First-principles data

LDA on r2SCAN+rVV10 geometries predicts that a 180° ferroelectric domain wall lying in the (314̄0) plane of wurtzite ZnO (IDB* inversion domain boundary, kinks every 3½ unit cells, wall step by motion of these kinks, biaxial strain of -3% normal to the c axis) (remark: not checked against measurements) has an areal energy density of the domain wall of 252.9 mJ/m² and an Ea for one-step motion of the whole domain wall, per unit area of 106.2 mJ/m².
HSE06 on r2SCAN+rVV10 geometries predicts that a 180° ferroelectric domain wall lying in the (112̄0) plane of wurtzite ZnS (inversion domain wall, armchair type) (remark: not checked against measurements) has an areal energy density of the domain wall of 161.2 mJ/m² and an Ea for one-step motion of the whole domain wall, per unit area of 127.8 mJ/m².
LDA on r2SCAN+rVV10 geometries predicts that the (011)-oriented head-to-tail 90° domain wall in the Pca21 phase of ZrO₂ (a twin that exchanges b and c, by the operation (a,c,b)) (remark: not checked against measurements) has an areal energy density of the domain wall of 282.8 mJ/m² and a barrier for the whole wall to move one step, with oxygen staying in its cation tetrahedron of 9.5 mJ/m².
HSE06 on r2SCAN+rVV10 geometries predicts that the 180° domain wall on (010) in polar orthorhombic (Pca21) HfO2 (with the tetragonal pattern reversed and the polar layers in register, which is locally Pbca, at +2% biaxial strain across the polar axis) (remark: not checked against measurements) has an areal energy density of the domain wall of 37.5 mJ/m² and a barrier for the whole wall to move one step, with oxygen staying in its cation tetrahedron of 610.7 mJ/m².